Calculated properties

We ran r²SCAN+D4 on InGaBi2S2 [Cm] and found that its mean electron mass is 0.18 m_e. When monoclinic Ba₃SrZn₂S₆ [Cm, no. 8] is calculated with DFT-r2SCAN, the mean electron mass is 0.51 m_e. When CuAu-ordered GaAlN₂ (at 16 gigapascals) is calculated with DFT (LDA), the mean electron mass is 0.37 m_e. When monoclinic ZnCdAl₂Ga₂O₈ [C2/m, no. 12] is calculated with DFT-PBEsol, the mean electron mass is 0.27 m_e. When BaSrMoWO8 [I-4m2] is calculated with DFT-r2SCAN, the mean electron mass is 1.29 m_e. We ran DFT-PBEsol on tetragonal Li₂AgPSe₄ [I4̄2m, no. 121] and found that its mean electron mass is 0.41 m_e. When Rb2MgSiO4 [I-42m] is calculated with mBJ, the mean electron mass is 0.51 m_e. We ran DFT (LDA) on tetragonal AuAlS₂ [I4̄2d, no. 122] and found that its mean electron mass is 0.16 m_e. We ran DFT (LDA) on monoclinic CaZrGe₂O₇ [C2, no. 5] and found that its mean electron mass is 0.49 m_e. When Rb4KAgTe2H2 [I4/mmm] is calculated with DFT (LDA), the mean electron mass is 0.32 m_e. When Bi4S5Te [C2/m] is calculated with DFT-PBEsol (remark: doubtful), the mean electron mass is 0.13 m_e. When hexagonal In₂GaAlO₆ [P6̄m2, no. 187] is calculated with DFT-r2SCAN, the mean electron mass is 0.26 m_e.